First-principles data

Pnma LaGaO3(100) on I-42d CuInS2(110) by r2SCAN+rVV10 → work of separation W_sep 1.23 J/m2, shortest distance across the interface 2.10 Å, interface dipole potential -1.09 eV
Pm-3m YPt3(100)/I-42d CuPN2(101) by r2SCAN+rVV10 (remark: this method failed a lab check: work of separation) → work of separation W_sep 2.97 J/m2
R-3c Al2O3(0001) on P63mc PbI2(0001) [4H polytype] by r2SCAN+rVV10 with HSE06 band edges → barrier height for holes going from Al2O3 to PbI2 0.755 eV, barrier height for electrons going from PbI2 to Al2O3 6.75 eV
4H SiC(11-20)/I4_1/amd ScPO4(110) heterojunction by r2SCAN+rVV10 with HSE06 band edges → barrier height for holes going from SiC to ScPO4 3.27 eV, barrier height for electrons going from ScPO4 to SiC -0.296 eV
Sn(100)–Nb-terminated Nb2AlC(0001) interface by r2SCAN+rVV10 → work of separation W_sep 3.38 J/m2, wetting angle θ 0 °, interfacial distance 2.33 Å
P-3m1 SrMg2Sb2(0001) on I4/mmm Ca4P2O(110), fit 2 by r2SCAN+rVV10 with HSE06 band edges → barrier height for holes going from SrMg2Sb2 to Ca4P2O 0.587 eV, barrier height for electrons going from Ca4P2O to SrMg2Sb2 -0.154 eV
C2/c Cu6Sn5(100) on Fm-3m PbS(110) by r2SCAN+rVV10 with HSE06 band edges (remark: this method failed a lab check: a barrier's change between two metals on one substrate) → p-type barrier height 0.641 eV
Pm-3m CuAu3(100)/Fm-3m TiC(100), coincidence cell 2 by r2SCAN+rVV10 → work of separation W_sep 2.54 J/m2, shortest distance across the interface 1.98 Å, contact potential difference 0.414 eV
Fm-3m CdO(100)/R-3m BaGeF6(01-12) by r2SCAN+rVV10 → work of separation W_sep 0.461 J/m2, shortest distance across the interface 2.22 Å, interface dipole potential -0.506 eV
P2_13 CoSi(111)/P-3m1 Ge2As2Te5(0001) by r2SCAN+rVV10 → shortest distance across the interface 2.40 Å, interface dipole potential 0.580 eV
F-43m HfPdSn(100)/I4_1/amd ZrSiO4(100) by r2SCAN+rVV10 → work of separation W_sep 1.38 J/m2, shortest distance across the interface 2.20 Å, interface dipole potential 0.0232 eV
β-Al0.25In0.25Ga1.5O3–β-Ga2O3 heterointerface grown on β-Al0.25In0.25Ga1.5O3(−201) by a dielectric-dependent hybrid+SOC → barrier height for electrons going from β-Al0.25In0.25Ga1.5O3 to β-Ga2O3 -0.134 eV, calculated energy gap of β-Al0.25In0.25Ga1.5O3 4.95 eV, calculated energy gap of β-Ga2O3 4.89 eV
R-3m PtCoO2(11-20)/Fm-3m TaC(100) by r2SCAN+rVV10 → work of separation W_sep 2.26 J/m2, shortest distance across the interface 2.15 Å, contact potential difference 1.26 eV
I-42d AgInS2(101) on I4/mmm PbF4(001) by r2SCAN+rVV10 with HSE06 band edges → barrier height for holes going from AgInS2 to PbF4 3.21 eV, barrier height for electrons going from PbF4 to AgInS2 0.912 eV
P6_3/mmc Ti2AlC(0001)/P-3m1 PtTe2(0001) by r2SCAN+rVV10 → work of separation W_sep 2.53 J/m2, shortest distance across the interface 2.63 Å, contact potential difference 0.340 eV
Pm-3m YPt3(100)/Pm-3m Cu3Au(110), coincidence cell 2 by r2SCAN+rVV10 → work of separation W_sep 3.51 J/m2, shortest distance across the interface 2.39 Å, contact potential difference 0.696 eV